crystal & space group & functional & result \\
\hline
SnAs4Se7 & P-3m1 & r²SCAN+rVV10 & m* of holes parallel to the (001) plane 0.43 mₑ; m*h,∥c 2.4 mₑ \\
orthorhombic HgZnNi2F8 & Cmmm, orthorhombic & r²SCAN+U & magnetic moment per atom 0.00 μ_B/atom \\